## interstitial O in amorphous In-Zn oxide (In:Zn = 1:5), charge -2, as an oxide ion, with O bonded to Zn at 1.93 Å, Zn at 1.93 Å, Zn at 2.03 Å, In at 2.17 Å
r²SCAN results
remark: a learned potential made the glass
highest harmonic LVM wavenumber of the defect in a rigid host: 559 1/cm
q_Bader of that O: -1.27 e

## substitutional nitrogen impurity (N_O) in low-density (5.24 g cm⁻³) amorphous InGaZnO4, charge -1, as a nitride ion, with N bonded to Ga at 1.86 Å, Zn at 1.95 Å, Zn at 1.96 Å, In at 2.12 Å
r²SCAN results
remark: a learned potential made the glass
highest harmonic LVM wavenumber of the defect in a rigid host: 741 1/cm
q_Bader of that N: -1.58 e

## one F atom replacing one O atom in amorphous In-Ga-Zn oxide (In:Ga:Zn atomic ratio 5:1:3), charge -1, as a fluoride ion, with two electrons trapped near it, with F bonded to Zn at 1.97 Å, Zn at 1.99 Å
r²SCAN results
remark: a learned potential made the glass; in a larger cell the conduction band may take its electrons
highest harmonic LVM wavenumber of the defect in a rigid host: 408 1/cm
q_Bader of that F: -0.81 e

## F_i in a-In-Ga-Zn-O (In:Ga:Zn = 3:2:1), charge: -1, species: fluoride, F neighbors: Ga 1.93 Å, In 2.29 Å, In 2.58 Å
r²SCAN results
remark: a learned potential made the glass
highest harmonic LVM wavenumber of the defect in a rigid host: 422 1/cm
q_Bader of that F: -0.80 e